Within RPBE//rev-vdW-DF2, SiCl adsorbed on Ir(111) (remark: the same calculation in rev-vdW-DF2 missed its lab check) is found to have a formation energy (against SiH4(g), HCl(g) and H2(g)) of -2.50 eV. Within transition-state theory on rev-vdW-DF2//r²SCAN+rVV10, the reaction Cl* + H* → HCl(g) (recombinative desorption) at an adatom and the nearest rest atom (Si-Cl and Ge-H) on otherwise clean Si(111)2×2 with adatoms (lateral cell area of 1.54 nm²) (remark: r2SCAN+rVV10 missed its lab check on barriers; the products lie above the transition state) is found to have a log10 of the rate constant of crossing the barrier in s⁻¹ (400 °C) of 1.5, a log10 of the rate constant of crossing the barrier in s⁻¹ (600 °C) of 4.2, a log10 of the rate constant of crossing the barrier in s⁻¹ (800 °C) of 6.0 and a log10 of the rate constant of crossing the barrier in s⁻¹ (1000 °C) of 7.2. the gas-phase dissociation PhOMe⁺ → C7H7O⁺ (SMILES [CH2]Oc1ccccc1) + H (parent molecule: anisole) was studied in ωB97M-V//ωB97X-D3(BJ) (remark: not checked against measurements), where its dissociation energy at 0 K equals 2.91 eV. the gas-phase reaction YCl3(NHMe2) → YCl3 + HNMe2 was studied in ωB97M-V//PBE0-D3(BJ) (remark: not checked against measurements), where its bond dissociation enthalpy at 298 K equals 162.2 kJ/mol, its Gibbs energy of reaction at 298 K and 1 bar equals 116 kJ/mol, its Gibbs energy of reaction at 500 K and 1 bar equals 82 kJ/mol and its Gibbs energy of reaction at 700 K and 1 bar equals 49 kJ/mol. An O atom (bonded to 1 Zn at 1.86 Å and 2 Ga at 1.87 to 1.89 Å; 1.8 Å into the amorphous InGaZnO4 from the interface) in a stack of a-SiO₂-coated a-InGaZnO₄ (model structure 2) was studied in r²SCAN ΔSCF on HSE06 geometries (remark: atoms' shifts narrowly missed their lab check; one small model of the interface), where its core-level O 1s binding-energy shift (relative to the mean line inside the amorphous InGaZnO4) equals 0.69 eV. The etch step (*O)3SiF + HF(g) → (*O)2SiF2 + *OH (HF breaking the Si-O back bond, with a neighbouring group of the surface as the proton's relay) on a-SiO₂, surface OH number density = 4.1 per nm² (initial Si site coordination: 1 F at 1.58 Å + 3 O at 1.60/1.61/1.63 Å, A_cell = 1.45 nm²) was studied in transition-state theory on ωB97M-V//r²SCAN+rVV10 with a CCSD(T) cluster correction (remark: r2SCAN+rVV10 missed its lab check on barriers; one patch of a glass that a learned potential made; one site of one small amorphous model; the reference surface relaxed to a lower form; the surface is metastable, as it has a lower form), where its log10 of the rate of crossing the barrier in s⁻¹ (from the gas at 1 Torr, per free site, 25 °C) equals -6.3, its log10 of the rate of crossing the barrier in s⁻¹ (from the gas at 1 Torr, per free site, 250 °C) equals -2.8, its log10 of the rate of crossing the barrier in s⁻¹ (from the gas at 1 Torr, per free site, 600 °C) equals -0.8, its log10 of the rate constant of crossing the barrier in s⁻¹ (from the adsorbed state, 25 °C) equals -3.8, its log10 of the rate constant of crossing the barrier in s⁻¹ (from the adsorbed state, 250 °C) equals 3.0 and its log10 of the rate constant of crossing the barrier in s⁻¹ (from the adsorbed state, 600 °C) equals 6.7. Fe_Ta in bcc Ta was studied in PBEsol (remark: this method missed its lab check), where its change in formation energy at a hydrostatic volume change of -1.5% equals -154 meV, its change in formation energy at a hydrostatic volume change of +1.5% equals 148 meV, its change in formation energy at -2% biaxial strain in the (110) plane equals -224 meV, its change in formation energy at +2% biaxial strain in the (110) plane equals 158 meV, its change in formation energy at -1% strain under uniaxial stress along [100] equals -27 meV and its change in formation energy at +1% strain under uniaxial stress along [100] equals 26 meV. bulk Si (Fd-3m) containing Bi_Si defects at a site fraction of 1.56% (7.7×10²⁰ cm⁻³) (periodic neutral impurities, r2SCAN lattice of the undoped host, spin-orbit coupling neglected) was studied in HSE06 on r²SCAN geometries (remark: not checked against measurements), where its band velocity relative to the undoped band's (corrected for the array's band folding, at the Fermi surface) equals 1.01, its spectral weight kept by the unfolded band (at the Fermi surface) equals 72 %, its share of the band on Bi (at the Fermi surface) equals 7.8 % and its share of the band on the replaced atom before doping (at the Fermi surface) equals 1.6 %. Within binary-encounter-Bethe (BEB) theory on Hartree-Fock orbitals with an ωB97M-V threshold, gaseous In(iPr-fmd)2 (name: bis(N,N'-diisopropylformamidinato)indium) (remark: not checked against measurements) is found to have a total electron-impact ionization cross section at 50 eV of 43.9 Å², a total electron-impact ionization cross section at 70 eV of 47.1 Å², a total electron-impact ionization cross section at 100 eV of 46.2 Å², a total electron-impact ionization cross section at 200 eV of 37.2 Å², a total electron-impact ionization cross section at 500 eV of 22.1 Å² and a total electron-impact ionization cross section at 1000 eV of 13.4 Å². wurtzite GaN with Ca on 16.7% of the cation sites and Ta on 8.33% of the cation sites (stress-free, one quasi-random Ga36Ca8Ta4N48 cell, single domain) was studied in PBEsol (remark: the same calculation in r2SCAN+rVV10 missed its lab check), where its piezoelectric constant d33 equals 7.1 pm/V, its piezoelectric constant d31 equals -3.2 pm/V, its piezoelectric constant d15 equals -4.8 pm/V and its piezoelectric constant d33,f of a clamped film (along c) equals 4.40 pm/V. Within PBEsol ΔSCF on HSE06 geometries, an N atom (bonded to 3 Si at 1.67 to 1.74 Å; 5.7 Å into the amorphous Si3N4 from the interface) in a stack of amorphous Al2O3 on amorphous Si3N4 (remark: atoms' shifts narrowly missed their lab check; one small model of the interface) is found to have a core-level N 1s binding-energy shift (relative to the mean line inside the amorphous Si3N4) of -0.01 eV, an initial-state part of the N 1s shift (relative to the mean line inside the amorphous Si3N4) of 0.02 eV and a final-state (screening) part of the N 1s shift (relative to the mean line inside the amorphous Si3N4) of -0.03 eV. Taᵢ in 4H-SiC (ground-state configuration along the migration path) was studied in r2SCAN (remark: a rival form or path lies close; the supercell may bias an open shell's anisotropy; not checked against measurements), where its lowest principal value of the elastic dipole (positive if it expands the crystal) (charge 0) equals 24.3 eV, its middle principal value of the elastic dipole (positive if it expands the crystal) (charge 0) equals 27.8 eV and its highest principal value of the elastic dipole (positive if it expands the crystal) (charge 0) equals 30.0 eV.